Calculated properties

## (101)-oriented alpha-cristobalite SiO₂ with a silanol number of 4.9 OH/nm2 (all single silanols), reaction O-SiHCl2* + OH → O-SiCl2* + H2O (hydrogen abstraction by a radical; following O-H* + SiHCl3 → O-SiHCl2* + HCl; the grafted Si is bonded to one O of the surface), 1.63 nm² supercell
r2SCAN+rVV10 results
remark: the saddle covers only a later part of the step
change in the cell's outward dipole (at the transition state, from the surface before the step): 0.18 e Å